- MnBiS2Cl (C2/m): DFT-PBEsol minimum distance from Bi to its nearest neighbors 2.634 Å, maximum distance from Bi to its first-shell neighbors 2.940 Å
- rhombohedral BiFeO3 (R3c): DFT-r2SCAN (remark: doubtful) minimum distance from Bi to its nearest neighbors 2.287 Å, maximum distance from Bi to its first-shell neighbors 2.495 Å